Y2Rh3Au in R-3m, Pd substituting for Au, 1 in 4; r²SCAN+SOC; density of states within about 0.4 eV of the Fermi energy: 0.727 states/eV per atom